Computed values

HSE06 run on amorphous La18.18Si18.18O63.64, Fe_Si center, mean over sites (remark: this method failed its lab check; a learned potential made the glass; only 3 of 6 sites gave a value) finished: effective correlation energy U for charge state 0 = 0.86 eV